DFT results

Compound, Symmetry, Case, Theory, Result
Cs4Ca2Te3S, Cm, +4.5% [001]/[010] shear strain, DFT (LDA), E_strain 0.796 meV atom⁻¹; τ 0.186 GPa
Sc2InAlN4, Pm, "(010) biaxial strain, ε = +1%", DFT-PBEsol, E_strain 1.564 meV atom⁻¹; mean in-plane normal stress in the tension-positive convention 2.057 GPa